DFT results

the reaction SiH3CH3* → SiH2CH3* + H* on Ni/Si-terminated NiSi(111) precovered with 5.2 CH3 per nm², 1.16 nm² cell / optB88-vdW//rev-vdW-DF2 (remark: the same calculation in rev-vdW-DF2 missed its lab check on clean surfaces' barriers; any barrier to entering the layer is left out; DFT didn't follow the whole path) / ETS − E(gas-phase reactant): 0.35 eV
HF cleavage of Si-C in SiF3-CH2OH(aq), a cluster model of a low-κ film as made or after plasma, with 3 extra explicit water molecules and 1 M etchant, via an associative route / B3LYP-D4/C-PCM (remark: this method missed its lab check) / Gibbs free energy increase at 25 °C between the two points that define the ωB97M-V barrier: 139.9 kJ/mol
N/Cu(110) at a coverage of 1.4 atoms/nm², recoil ejection of N from the surface, PKA: outermost N with 5 N–Cu bonds to the surface, E_PKA = 4.789 eV, direction: outward normal, cell: 0.72 nm², temperature: 0 K, one trajectory / r²SCAN molecular dynamics / peak restoring force on N: 3.69 eV/Å / height gained by the nitrogen atom at the force maximum: 0.89 angstrom / θ_exit (from the surface normal, as the N comes clear): 3 degrees / lateral kinetic energy of the N atom as it clears the surface: 0.00 eV / total kinetic energy of the slab atoms at the moment the N comes clear: 0.20 eV / maximum atomic displacement in the slab as the N atom clears the surface: 0.24 angstrom
transition state of the gas-phase ligand exchange Rh(C2H4)2(acac) + Si2H6 → RhH(C2H4)2 + CH3C(O)CHC(CH3)OSiH2SiH3, singlet path; acac: acetylacetonate / ωB97X-D3(BJ) / Si···O separation in the nascent bond: 2.04 angstrom / MBO of the forming Si–O bond: 0.46
bare monoclinic ZrO2(-111) substrate, ordered monolayer of the carboxylic acid C12H24O2 (R-COOH → RCOO* + H*, R = undecyl, H* on a surface anion), 4.51 molecules/nm², 2 per cell / r²SCAN+rVV10 on rev-vdW-DF2 geometries (remark: not checked against measurements) / SAM formation energy per molecule vs the unfunctionalized surface and gas-phase precursor (negative if exothermic): -2.95 eV
a-Ta2O5 with OH coverage of 4.7 nm⁻², N atom (in C5H16NSi, which has no bond to the surface; bonded to H, 2 C and Si; donating an H bond to O) of reacted SiMe3(NMe2) (turned into C5H16NSi (with H from the slab, with no bond to the surface)), coverage 0.79 × 10¹⁴ cm⁻² / HSE06 ΔSCF on r²SCAN+rVV10 geometries (remark: its lab check passed, but had no case like this; one small patch, and a learned potential made the glass; the surface is metastable, as it has a lower form; other products may be lower) / N 1s binding energy (referenced to the vacuum level of the adsorbate-free surface, calibrated to one measured line): 405.94 eV
In1 P1 in F-43m, cubic, O_P at the In core of the 30° Shockley partial dislocation, Burgers vector 1/6⟨112⟩, line along ⟨110⟩, glide plane (111), core structure: glide set, with its core atoms paired along the line, one defect per 16.7 Å of line / HSE06 on r²SCAN geometries (remark: the same calculation in r2SCAN missed its lab check in Si; includes the potential of a charged line, which depends on the cell) / dislocation binding energy of the defect with charge +1, positive if attractive: 0.81 eV
amorphous indium zinc oxide with an atomic In:Zn ratio of 1:5, O atom (bonded to 1 In and 3 Zn; 2.69 Å from the defect) at interstitial H (charge -1; as H on metal; nearest metals Zn at 1.6 Å, In at 1.9 Å, Zn at 2.2 Å, Zn at 3.1 Å and In at 3.2 Å) / r²SCAN (remark: not checked against measurements; a learned potential made the glass; usually not the lowest form at this charge; includes a lasting rearrangement of the glass; without the cell's charged background, about 0.2 eV higher per unit of positive charge; with the core hole its sign may differ) / initial-state O 1s core-level shift (CLS) from the mean O binding energy in the defect-free film: 0.21 eV / O 1s BE shift (initial state only, same atom, defective minus pristine): 0.17 eV
(001) superlattice composed of the perovskites SrTiO3 and SrHfO3, 2 and 2 cation planes in turn, stress-free, space group Pmc21 / HSE06 on r²SCAN+rVV10 geometries (remark: not checked against measurements) / theoretical E_gap: 4.20 eV
amorphous phase of InGaZnO4 (3 K/ps quench), O atom (neighbours Zn at 1.96 Å (which has 5 O), Zn at 1.99 Å (4 O), Zn at 2.00 Å (4 O), In at 2.21 Å (6 O)), pristine, quenched model 6 / r²SCAN (remark: not checked against measurements; a learned potential made the glass) / initial-state O 1s core-level shift (CLS) from the mean O binding energy in the defect-free film: -0.25 eV
Al1 N1, Ca–Ge complex (Ca(Al)–Ge(Al)), ground-state configuration in each charge state / r²SCAN (remark: not checked against measurements) / charge-state +1 relaxation volume, Fermi level pinned to the valence band edge: 12.7 Å3 / relaxation volume for q = +1, EF at the CBM: 19.4 Å3 / slope of defect formation energy vs. (001) biaxial tensile strain, charge state +1, Fermi level at VBM: -178 meV/% / dE_f/dε for uniaxial stress ∥ [100] (ε > 0 in tension, q = +1, EF = E_VBM, min. over orientations): -73 meV/% / formation energy change per unit tensile strain under [100] uniaxial stress, highest value over orientations, q = +1, EF at the valence band maximum: -56 meV/%
oxygen vacancy with an added chlorine atom near the interface of monoclinic HfO2(001) deposited on amorphous SiO2, at a depth of 0.2 Å in monoclinic HfO2 from interface 1 / r²SCAN (remark: one site in one model; shallow levels aren't counted; the defect moves or rebonds away from this site; includes a wider rearrangement of the stack; its depth differs with its charge) / favoured charge state with the Fermi level at the valence band edge of monoclinic HfO2: 1 e / stable charge state at EF = E_CBM of monoclinic HfO2: -1 e
the aqueous oxidation of the Si-Ge bond of SiH3-GeH3 (a cluster model of SiGe) by H2O2 with F⁻, 3 further explicit waters, etchant at 1 mol/L, its parts already together, multistep oxidation / PBE0-D3(BJ)/SMD//B3LYP-D4 (remark: this method missed its lab check; ωB97M-V's barriers for Ge and SiGe are far above those from measured etch rates) / Gibbs free energy barrier at 25 °C (largest rise from the reactants or any preceding minimum): 91.0 kJ/mol / log10(k_Eyring/s⁻¹) per bond at 25 °C with 1 mol/L pre-associated etchant: -3.2
isolated slab with 3 metal-atom layers built from bulk P21/c Hf0.5Zr0.5O2 in the (101) orientation, alternating Hf/Zr atomic layers, clean surfaces / r²SCAN+rVV10 (remark: this method missed its lab check; the film left that phase as it relaxed, and what it became depends on the search) / interlayer relaxation between cation layers 1 and 2 relative to the bulk (numbered from the surface with the higher vacuum level): -33.4 % / interlayer relaxation between cation layers 2 and 3 relative to the bulk (numbered from the surface with the higher vacuum level): -36.0 %
initially bare Ru(10-10), after adsorbing 1.1 I per nm², 0.92 nm² cell / r²SCAN+rVV10 (remark: r2SCAN+rVV10's magnetism here may be an artefact) / Q_Bader (mean, before modification) of surface Ru that ends up bonded to 1 added I: -0.04 e / Q_Bader (mean, after modification) of surface Ru bonded to 1 added I: 0.02 e / average initial length of the Ru–Ru back bonds left unbroken by the modification, for surface Ru atoms that bond to 1 added I: 2.627 angstrom / avg. Ru-Ru back bond length, modified surface, intact bonds, surface Ru with 1 added I: 2.647 angstrom
α-cristobalite SiO2(101) with 4.9 single silanols per nm², band of the C-C stretch of CH bonded to two C and Hf (the lower in wavenumber of 2 such; one mode per cell) at the reacting site after the step O-H* + Hf(MeCp)2Me(OMe) → O-Hf(MeCp)Me(OMe)* + MeCpH, 1.6 nm² cell / r²SCAN+rVV10 (remark: not checked against measurements; the product may have lower forms) / IR band intensity per simulation cell (electric field along the surface normal): 0.0 km/mol